SCAN gives Cu3AsS4 (P-43m, no. 215) (biaxially strained by +2% in the (111) plane) a density of states within about 0.2 eV of the Fermi level of 0.339 states/eV per atom.
GGA-PBEsol predicts that W3Mo4 (Fmm2, no. 42) (uniaxial strain ε = -1.6% along [001]) has a density of states within about 0.2 eV of the Fermi level of 0.570 states/eV per atom, an energy relative to the unstrained cell of 4.340 meV/atom and a uniaxial stress, positive in tension of -5.505 GPa.
r²SCAN predicts that Nb2V2Si3 (C2/m) has a density of states within about 0.2 eV of the Fermi level of 0.611 states/eV per atom.
TASK gives La2MnAlO6 (R-3, no. 148) a density of states within about 0.2 eV of the Fermi level of 0.309 states/eV per atom, a spin polarisation near the Fermi level of 100 % and a largest spin moment on one atom of 3.838 μB.
AM05 predicts that Nb7Pb (I4/mmm) has a density of states within about 0.2 eV of the Fermi level of 1.163 states/eV per atom.
GGA-PBEsol predicts that CoMn2VO6 (P1, no. 1) (with the lattice vectors of CoMn2NbO6) has a density of states within about 0.2 eV of the Fermi level of 0.481 states/eV per atom, a spin polarisation near the Fermi level of -96.01 % and a largest spin moment on one atom of 3.439 μB.
r²SCAN gives IrCoNi2Al4 (Amm2, no. 38) a density of states within about 0.2 eV of the Fermi level of 0.335 states/eV per atom, a spin polarisation near the Fermi level of -5.63 % and a largest spin moment on one atom of 0.947 μB.
GGA-PBEsol gives La2AlSi (Amm2, no. 38) (biaxially strained by -1.5% in the (010) plane) a density of states within about 0.2 eV of the Fermi level of 0.726 states/eV per atom, an energy relative to the unstrained cell of 3.853 meV/atom and a mean in-plane stress, positive in tension of -1.589 GPa.
HSE gives AgCu2Al (P4/mmm, no. 123) a density of states within about 0.2 eV of the Fermi level of 0.226 states/eV per atom and a mean Fermi velocity of 13.51 10⁵ m/s.
r²SCAN predicts that Pd2Co3Pt2Ni (I-4m2) (+1.5% biaxial strain in the (100) plane, other dimensions held) (remark: doubtful: the cells may differ in a second way, such as a distortion that only some of them made, so their differences needn't come from the stated change) has a density of states within about 0.2 eV of the Fermi level of 1.008 states/eV per atom.
r²SCAN+rVV10 gives Cu4AgGa (Cmmm, no. 65) (with the lattice vectors of Au4AgGa) a density of states within about 0.2 eV of the Fermi level of 0.336 states/eV per atom.
TASK gives ScCuPb (P-62m) (-1.6% biaxial strain in the (10-10) plane) a density of states within about 0.2 eV of the Fermi level of 0.156 states/eV per atom.
OFR2 gives Rb2PdPtO4 (Amm2, no. 38) a density of states within about 0.2 eV of the Fermi level of 0.770 states/eV per atom.
GGA-PBEsol predicts that Ag3Sn4 (R-3m, no. 166) (remark: doubtful: the k-mesh, or the interpolation on it, may be too coarse) has a density of states within about 0.2 eV of the Fermi level of 0.433 states/eV per atom.
rSCAN predicts that Mn2CrB6 (P6/mmm, no. 191) has a density of states within about 0.2 eV of the Fermi level of 0.353 states/eV per atom, a spin polarisation near the Fermi level of 48.35 % and a largest spin moment on one atom of 2.688 μB.
GGA-PBEsol gives Ta4InGa (C2/m, no. 12) (biaxially strained by +2% in the (001) plane) a density of states within about 0.2 eV of the Fermi level of 0.800 states/eV per atom, an energy relative to the unstrained cell of 7.174 meV/atom and a mean in-plane stress, positive in tension of 3.347 GPa.
r²SCAN gives Pt4Ag3 (I4/mmm, no. 139) a density of states within about 0.2 eV of the Fermi level of 0.951 states/eV per atom.
r²SCAN predicts that Rh4Ni (R-3m, no. 166) has a density of states within about 0.2 eV of the Fermi level of 1.242 states/eV per atom, a spin polarisation near the Fermi level of -11.92 % and a largest spin moment on one atom of 0.811 μB.
LDA gives iron (Fe) (Fm-3m, no. 225) (uniaxial strain ε = +1.5% along [111]) a density of states within about 0.2 eV of the Fermi level of 1.643 states/eV per atom, a mean Fermi velocity of 3.729 10⁵ m/s and a spin polarisation near the Fermi level of -6.26 %.
GGA-PBEsol predicts that Al3NbMo4 (P4/mmm) (-1.5% biaxial strain in the (100) plane, other dimensions held) has a density of states within about 0.2 eV of the Fermi level of 0.618 states/eV per atom, an energy relative to the unstrained cell of 11.00 meV/atom and a mean in-plane stress, positive in tension of -7.512 GPa.
GGA-PBEsol gives In2Ga3N2Sb3 (R3m, no. 160) a density of states within about 0.2 eV of the Fermi level of 0.238 states/eV per atom.
MS2 gives BaCuTe2 (P4/nmm, no. 129) (biaxially strained by +1% in the (001) plane) a density of states within about 0.2 eV of the Fermi level of 0.257 states/eV per atom.
TPSS predicts that TiMoRu2 (P4/mmm, no. 123) (remark: doubtful: the average over energy may be far from the value at the Fermi level itself, and can even change the other way) has a density of states within about 0.2 eV of the Fermi level of 0.745 states/eV per atom.
rev-vdW-DF2 gives Sb2AsTe2 (C2/m) a density of states within about 0.2 eV of the Fermi level of 0.265 states/eV per atom.